Computed values

Pd5CdP (space group P4/mmm), r2SCAN structure by LAK + Boltzmann transport with a constant mean free path (remark: the same calculation in r2SCAN missed its lab check; the mean Hall coefficient's sign depends on the scattering that is assumed) -> apparent carrier density from the size of the mean Hall coefficient at 295 K 2.65 ×10²² cm⁻³, Hall mobility at 295 K per nm of mean free path 1.47 cm²/(V s)
tin–cesium neutral-atom pair in isolation, lowest electronic state found, unrestricted calculation by scalar-relativistic r2SCAN -> expectation value of S² (0.35 Å apart) 3.75, expectation value of S² (0.4 Å apart) 1.45, expectation value of S² (0.45 Å apart) 0.75, expectation value of S² (0.5 Å apart) 0.75, expectation value of S² (0.6 Å apart) 3.77, expectation value of S² (0.7 Å apart) 0.76